{"compound": "Sn₅InY₈", "space_group": "I-4", "system": "neutral Y antisite on the Sn site (YSn) (site 2 of 2), supercell size: 28 atoms, reference: pure elements", "method": "DFT-LDA", "remark": "doubtful: it includes the strain energy of another functional's geometry", "E_form [eV]": 3.2}
{"compound": "ordered TiS₀.₅Te₁.₅", "space_group": "Pm", "system": "nanosheet, 2 ML", "method": "r2SCAN+D3(BJ)", "cleavage energy [J m⁻²]": 0.4}